First-principles data

Within rev-vdW-DF2, inward diffusion of O at the stepped Ru(10-15) surface (the most weakly bound atom of an adsorbed layer of 4.9 O atoms/nm² (5 per cell), with the others left on the surface, from its most stable site on the surface to that up to 2.15 Å deep) (remark: not checked against measurements) is found to have a zero-point-exclusive overall barrier height of 2.19 eV, a ΔE$_{ZPE}$ (transition state minus initial state) of -0.01 eV and a pre-exponential factor k$_0$ of the rate coefficient at 300 °C of 6.5e+12 s⁻¹.

a Si vacancy with added 4 H near the interface of Si$_4$O$_5$N$_2$ on Si(001) (1.0 angstroms inside the silicon from interface 1) was studied in TASK (remark: one site in one model; one charge is only metastable; the same calculation in HSE06 missed its lab check), where its E$_t$ − E$_v$ (+2/0), Si equals -0.69 eV.

Within HSE06 on r2SCAN+rVV10 geometries, Ca-Zr co-doped wurtzite GaN with 8.33% Ca and 8.33% Zr on the cation sites (film orientation (0001), biaxial strain 0%, one Ga$_{40}$Ca$_4$Zr$_4$N$_{48}$ SQS, switching path: uniform, via layered hexagonal) (remark: not checked against measurements) is found to have a ferroelectric switching barrier of 439.2 meV per formula unit.

Within rev-vdW-DF2//r2SCAN+rVV10, the etch reaction PbF2(s) + 2 HCl(g) → PbCl2(g) + 2 HF(g) of bulk PbF$_2$ crystal [Fm-3m] (remark: only r2SCAN+rVV10 has a lab check's verdict) is found to have an overall reaction energy per atom removed of 1.51 eV.

A Ga atom (neighbours O at 1.82, 1.86 and 1.93 Å; H at 1.56 Å; nearest metal Zn at 2.84 Å; 1.56 Å from the defect) at an O vacancy holding one H (charge -1; as H on metal; the missing O was bonded to 1 In, 1 Ga and 1 Zn; nearest metals Ga at 1.8 Å, Zn at 2.5 Å, In at 2.6 Å, Zn at 3.0 Å and In at 3.5 Å) in amorphous oxide with a metal composition of In:Ga:Zn = 4:2:3 was studied in HSE06 on r2SCAN geometries (remark: such values missed their lab check; a learned potential made the glass; it may ionize in a larger cell; metals trap two of the electrons, and in HSE06 such forms are almost never as stable as charge +1; the sign means little, as η is near 1), where its ⁷¹Ga quadrupole coupling constant (C_Q) equals 28.2 MHz and its η$_Q$ equals 0.91.

A surface Rh atom (bonded to 9 Rh, and to 2 C of the adsorbate; 0.2 Å above the adsorbate-free surface's top heavy atom) beside intact adsorbed CpH on uncovered (111) face of rhodium (surface concentration Γ = 1.01 nm⁻²) was studied in r2SCAN ΔSCF on r2SCAN+rVV10 geometries (remark: its lab check passed, but had no case like this), where its Rh 3d5/2 binding energy (referenced to the Fermi level, calibrated to one measured line) equals 307.19 eV, its Rh 3d5/2 core-level shift with respect to the substrate line equals -0.03 eV, its initial-state contribution to the substrate-referenced rhodium 3d5/2 binding-energy shift equals -0.29 eV and its core-hole screening contribution to the Rh 3d5/2 BE shift relative to the substrate signal equals 0.26 eV.

Within RPBE//rev-vdW-DF2, the reaction cyclo[C(O)CH2CH2CCHCH2CH2CH]* + O* → cyclo[C(O)CCH2CH2CHCCH2CH2]* + OH* on Pt(111) is found to have an E$_a$ relative to separately adsorbed reactants of 1.05 eV.

Within LAK on r2SCAN geometries, an O atom (of a hydroxyl; neighbours In at 2.21 Å (which has 6 O), In at 2.23 Å (6 O), In at 2.29 Å (6 O); H at 0.972 Å; 0.97 Å from the defect) at interstitial H (charge +1; as a hydroxyl; nearest metals In at 2.6 Å, In at 2.6 Å, In at 2.6 Å, Ga at 2.7 Å and In at 2.8 Å) in amorphous oxide with a metal composition of In:Ga:Zn = 3:1:1 (remark: such values missed their lab check; a learned potential made the glass; includes a lasting rearrangement of the glass) is found to have a nuclear quadrupole coupling constant C_Q of ¹⁷O of -6.66 MHz and a η$_Q$ of 0.56.

Within HSE06, Sn on Hf's site next to Ti on Hf's site in monoclinic HfO2 [P21/c] (charge -1, spin 1/2, about C1 symmetry, nucleus: Ti with 7 O at 2.02 to 2.28 Å, part of the defect and with the most spin) (remark: transition-metal guests' couplings missed their lab check; the orbital term is left out, and may be large) is found to have an A$_{dip}$(⁴⁷Ti) (A∥ = A$_{iso}$ + 2A_dip) of -17.9 MHz.

Within ωB97X-D3(BJ), gaseous VCpF (name: (cyclopentadienyl)fluorovanadium) is found to have a zero-point vibrational energy of 2.357 eV.

the reaction Si$_3$H$_8$* → SiH$_3$SiHSiH$_3$* + H* on Ni-terminated δ-Ni$_2$Si(100) (axes b < a < c) precovered with 2.9 CH$_2$CHCH$_2$ per nm² (slab cell with a surface area of 1.05 nm²) was studied in optB88-vdW//rev-vdW-DF2 (remark: the same calculation in rev-vdW-DF2 missed its lab check on clean surfaces' barriers; the layer rearranges into a higher form than its reference, and a lower one may exist; an adsorbate has partly split; an adsorbed state may be short-lived), where its reverse activation energy relative to the separately adsorbed products equals 0.33 eV.

An In atom (bonded to 6 O; 3.56 Å from the defect) at interstitial H (charge -1; as H on metal; nearest metals In at 1.8 Å, In at 2.3 Å, Ga at 2.4 Å, Ga at 2.6 Å and Ga at 2.9 Å) in In-Ga-O in the amorphous phase (In:Ga at. ratio 3:1) was studied in LAK on r2SCAN geometries (remark: such values missed their lab check, which had only other elements; a learned potential made the glass; it may ionize in a larger cell; usually not the lowest form at this charge), where its ¹¹⁵In NMR quadrupolar coupling parameter C_Q equals 155 MHz.